{"compound": "SrGeF6", "space_group": "Fm-3m", "system": "biaxial ε_∥ = +2.4%, (111) plane", "method": "r2SCAN+SOC", "strain energy [meV/atom]": 2.277, "mean biaxial stress (tension positive) [GPa]": 0.831}